Computed values

CaSnI4 (Pmm2) / optB86b-vdW / magnetic moment 0.00 Bohr magnetons per atom
IrPS (P213) / DFT-HSE06 / magnetic moment 0.00 Bohr magnetons per atom
Sr2Mg7As6 (R-3) / DFT-r2SCAN / magnetic moment 0.00 Bohr magnetons per atom
SnSb2Te (R3m) / DFT-r2SCAN / magnetic moment 0.00 Bohr magnetons per atom
BaPb3Bi4 (P4/mmm) / r2SCAN+rVV10 / magnetic moment 0.00 Bohr magnetons per atom
SnB2O3F2 (P31m) / r2SCAN+rVV10 / magnetic moment 0.00 Bohr magnetons per atom
ScNiP (Pnma) / DFT-r2SCAN / magnetic moment 0.00 Bohr magnetons per atom
Mg2OF2 (P-3m1) / DFT-r2SCAN / magnetic moment 0.00 Bohr magnetons per atom